| Compound | Symmetry | Theory | E_form [eV per atom] |
|---|---|---|---|
| Cs3Sc8Th3S16 | R-3m | DFT-PBEsol | -1.9 |